Crystal & Space group & Case & Theory & Remark & Result \\
\hline
AsCd₂I & I4̄2d & at 2 GPa & CAM-B3LYP & - & lowest ω_opt(Γ) (< 0 if imaginary) 30.04 cm-1 \\
AgO₂Rh & P6₃/mmc & - & PET-MAD-S 1.6 (machine-learned potential) & - & average volume per atom 12.7 Å3/atom \\
AuCdCuGeS₃Te & P1 & at 1 GPa & HSEsol & - & computed band gap E_g 0.84 eV \\
Ag₂GaInO₄ & P3̄m1 & - & DFT (r2SCAN) & doubtful & lowest ω_opt(Γ) (< 0 if imaginary) 27.87 cm-1 \\
HgNO₂ (mercurous nitrite) & P2₁/c & - & PET-MAD-S 1.6+D3(BJ) (machine-learned potential) & - & lowest ω_opt(Γ) (< 0 if imaginary) 31.85 cm-1 \\
Ca₂MgO₆Te & C2/m & - & r2SCAN+D3(BJ)-ATM & - & average volume per atom 11.6 Å3/atom \\
Cl₄OOsTl & C2/m & - & rVV10 & - & average volume per atom 22.3 Å3/atom \\
Br₃ClHgK₂ & Cm & - & DFT (PBEsol) & - & G_VRH 7.17 GPa; Hill Young's modulus E_H 19.00 GPa; highest Γ-point phonon frequency of the simulation cell 239.7 cm-1; Poisson's ratio from the Hill-averaged bulk and shear moduli 0.324; polycrystalline P-wave velocity 2.590 km/s; transverse elastic wave velocity in the polycrystal 1.320 km/s \\
Cu₂GeMgTe₄ & I4̄2m & (001) biaxial strain, ε = +4.5% & TASK & - & computed minimum direct band gap 0.594 eV \\
PdSn₂ & Fm3̄m & +3% [001] uniaxial strain, lateral dimensions fixed & PET-OMAD-S (machine-learned potential) & without LO-TO splitting & highest-frequency Γ mode without LO–TO splitting 131 cm-1 \\
MgO₂Zn & R3m & (0001) biaxial strain, ε = -1.5% & DFT (PBEsol) & - & energy difference ΔE with respect to the unstrained lattice 4.828 meV/atom; mean in-plane stress σ_∥ (positive = tensile) -3.862 GPa \\
Li₂TiF₆ (lithium hexafluorotitanate) & P3̄1m & - & optB86b-vdW & - & formation energy from the elements -3.38 eV atom⁻¹ \\
CrTi₄ & I4/m & - & hybrid DFT (HSE06) & - & D(E) averaged from about 0.2 eV below to about 0.2 eV above E_F 0.724 states/eV per atom \\
AlCoIrTi & F4̄3m & at 16 GPa & hybrid DFT (HSE06) & - & magnetic moment 0.25 Bohr magnetons per atom \\
InN₃Sc₂ & P2/m & - & DFT (PBEsol) & - & G_VRH 130.9 GPa; Hill Young's modulus E_H 322.6 GPa; Poisson's ratio from the Hill-averaged bulk and shear moduli 0.232; polycrystalline P-wave velocity 8.012 km/s; transverse elastic wave velocity in the polycrystal 4.731 km/s \\
Ca2V2O7 & C2/m & - & PET-OMAD-S (machine-learned potential) & - & G_VRH 28.96 GPa; Hill Young's modulus E_H 77.00 GPa; highest Γ-point phonon frequency of the simulation cell 910.9 cm-1; Poisson's ratio from the Hill-averaged bulk and shear moduli 0.330; polycrystalline P-wave velocity 6.111 km/s; transverse elastic wave velocity in the polycrystal 3.081 km/s \\